DFT results

r²SCAN+D3(BJ) run on ZrTeSe4 (No. 12) finished: hole effective mass mh* harmonically averaged over directions = 0.178 m_0, GH = 21.40 GPa, modulus of elasticity (Hill average) = 52.42 GPa, Poisson's ratio (Voigt–Reuss–Hill average) = 0.225
WC run on Al4PAs3 (Amm2) finished: hole effective mass mh* harmonically averaged over directions = 0.249 m_0
vdW-DF2 run on GaBNP (No. 12) finished: hole effective mass mh* harmonically averaged over directions = 0.623 m_0
rev-vdW-DF2 run on FeTeCl7 (No. 1), pressurized to 2 GPa (remark: doubtful) finished: hole effective mass mh* harmonically averaged over directions = 2.970 m_0
DFT (PBEsol) run on LuAgO2 (No. 194), +3.38% [0001]/[1-100] shear strain (remark: doubtful) finished: hole effective mass mh* harmonically averaged over directions = 1.257 m_0
DFT (PBEsol) run on calcium zirconium selenide (CaZrSe3) (No. 62), fixed SrZrSe3 cell (remark: doubtful: the gap is so narrow that the bands may be inverted) finished: hole effective mass mh* harmonically averaged over directions = 0.647 m_0
vdW-DF3-opt1 run on Ag3P11 (No. 8), pressurized to 1.5 GPa finished: hole effective mass mh* harmonically averaged over directions = 0.353 m_0
DFT (r2SCAN) run on tantalum(V) oxide (Ta2O5) (No. 55), -1% [100] uniaxial strain (remark: doubtful) finished: hole effective mass mh* harmonically averaged over directions = 4.492 m_0
DFT (r2SCAN) run on MgGa2Se4 (P-42m) (remark: doubtful) finished: hole effective mass mh* harmonically averaged over directions = 0.842 m_0
DFT (r2SCAN) run on GaAlN2 (Cm), -2.4% biaxial strain in the (001) plane, other dimensions held finished: hole effective mass mh* harmonically averaged over directions = 0.654 m_0, energy relative to the unstrained structure = 20.68 meV/atom, average in-plane stress (σxx + σyy)/2 (tensile > 0) = -12.94 GPa
DFT (PBEsol) run on calcium tetraborate (CaB4O7) (No. 63), under biaxial strain of +3.6% in the (001) plane finished: hole effective mass mh* harmonically averaged over directions = 2.648 m_0, energy relative to the unstrained structure = 24.83 meV/atom, average in-plane stress (σxx + σyy)/2 (tensile > 0) = 12.43 GPa
DFT (PBEsol) run on In3Al3As4P2 (No. 8), pressurized to 1 GPa finished: hole effective mass mh* harmonically averaged over directions = 0.199 m_0
DFT (r2SCAN) run on Mg2Pb3S3Se2 (Imm2), at 8 GPa finished: hole effective mass mh* harmonically averaged over directions = 0.229 m_0
LAK run on RbY2TlSe4 (No. 187), under biaxial strain of -1% in the (11-20) plane finished: hole effective mass mh* harmonically averaged over directions = 0.835 m_0
hybrid DFT (HSE06) run on ilmenite-type calcium tin oxide, +1.5% [0001]/[1-100] shear strain (remark: doubtful) finished: hole effective mass mh* harmonically averaged over directions = 2.117 m_0
DFT (r2SCAN) run on Li2MgSnTe4 (No. 82) finished: hole effective mass mh* harmonically averaged over directions = 0.461 m_0